Simulation summary

r2SCAN-D4//ωB97X-D3(BJ) gives gaseous CuBr (name: copper monobromide) (remark: not checked against measurements) an EA_vert of 1.56 eV, an adiabatic electron affinity (EA_a) of 1.58 eV and a VDE of the anion of 1.75 eV.